Computed values

Crystal	Space group	Case	Functional	Remark	Result	measured
Ca2OPo	P4/nmm	-	DFT (PBEsol)	-	E_f -2.21 eV atom⁻¹	-
Cd4Cu2S5O	C2/m, No. 12	-	v2-sregTM	-	density of states within about 0.4 eV of the Fermi energy 0.188 states/eV per atom	-
Ti4NbCN4	R3m, No. 160	-	DFT (PBEsol)	-	density of states within about 0.2 eV of the Fermi energy 0.387 states/eV per atom	-
EuNiPb3	I4mm, No. 107	-	r2SCAN meta-GGA	-	density of states within about 0.2 eV of the Fermi energy 0.463 states/eV per atom; spin polarization near the Fermi level 20.41 %; maximum site-projected spin moment 6.559 μ_B	-
hafnium(IV) silicate (HfSiO4)	I4_1/amd, No. 141	(001) biaxial strain, ε = -1%	HSE06 hybrid DFT	-	a-axis lattice constant 6.494 angstrom; unit-cell parameter c 5.985 angstrom; D_calc 7.121 g cm⁻³; ⟨dNN⟩ 1.696 angstrom; minimum first-shell distance around Hf 2.085 angstrom; largest Hf–ligand distance in the first coordination shell 2.259 angstrom	unstrained HfSiO4 (hafnon, zircon type, I41/amd): density 7 g/cm³; unstrained HfSiO4 (zircon, I41/amd): a = 6.572, c = 5.963 Å
Sc2In2GaN5	R-3m, No. 166	-	optB88-vdW	-	CBM effective mass 0.18 m_e	-
Cd5HgS5Se	Cm, No. 8	-	GLLB-SC	-	CBM effective mass 0.13 m_e	-
FrCrF6	R-3m, No. 166	magnetic moments reversed on every other (10-10) plane	HSE06 hybrid DFT	-	maximum site-projected spin moment 1.029 μ_B	-
Sc4C3	I-43d	-2.4% biaxial strain in the (110) plane	DFT-LDA	-	computed band gap Eg 0.16 eV	-
BaLa2Ir	R-3m	-	r2SCAN meta-GGA	-	E_f -0.48 eV atom⁻¹	-
AgCd2GaS4	I-42m	-	r2SCAN meta-GGA	-	E_f -0.72 eV atom⁻¹	-
ZrTaW2C4	C2/m, No. 12	-	MACE-MPA-0 (machine-learned potential)	without LO-TO splitting	maximum zone-center phonon frequency (no LO-TO splitting) 626 1/cm	-